First-principles data

Compound & Case & Method & Remark & Binding energy (positive if bound) relative to interstitial H 4.9 Å into the amorphous In2O3 (Fermi level at the VBM of amorphous In2O3) [eV] & Binding energy (positive if bound) relative to interstitial H 4.9 Å into the amorphous In2O3 (Fermi level at mid-gap of amorphous In2O3) [eV] & Binding energy (positive if bound) relative to interstitial H 4.9 Å into the amorphous In2O3 (Fermi level at the CBM of amorphous In2O3) [eV] \\
\hline
substitutional aluminum (Al_In) with additional hydrogen near the a-HfO$_{2}$/a-In$_{2}$O$_{3}$ heterointerface & 6.7 angstroms inside the In$_{2}$O$_{3}$ (amorphous) from interface 1 & HSE06 & one site in one model; not checked against measurements & -0.35 & -0.35 & -0.35 \\